- bare TiN(100) versus amorphous Si3N4 with 4.3 NH2 and 4.3 NH per nm², initial uptake of TiCl4 after the inhibitor acetic acid (100 Pa; a layer with a one-molecule gap in each cell wherever it stays), precursor at 10 Pa: transition-state theory on optB88-vdW//r2SCAN+rVV10 (no better than guessing on published processes) (remark: r2SCAN+rVV10 missed its lab check on sticking probabilities; first steps on ideal surfaces, not a film's selectivity; one patch of a glass that a learned potential made; the limits are for a further step that takes 1 s or no time; the slab has a lower form; this approach missed its lab check on selectivity; uptake on TiN(100) is rough) lower limit of log10 of the uptake rate on TiN(100) over that on Si3N4 (150 °C) 0.0, lower limit of log10 of the uptake rate on TiN(100) over that on Si3N4 (250 °C) -5.9, lower limit of log10 of the uptake rate on TiN(100) over that on Si3N4 (350 °C) -4.8, upper limit of log10 of the uptake rate on TiN(100) over that on Si3N4 (150 °C) 2.3, upper limit of log10 of the uptake rate on TiN(100) over that on Si3N4 (250 °C) 2.7, upper limit of log10 of the uptake rate on TiN(100) over that on Si3N4 (350 °C) 2.9